{"formula": "CdZnS₂", "sg": "P3m1", "case": "+3% strain along the [112̄0] axis, no transverse cell relaxation", "xc": "PBEsol", "remark": "doubtful: it includes the strain energy of another functional's geometry", "energy relative to the unstrained cell [meV/atom]": 17.18}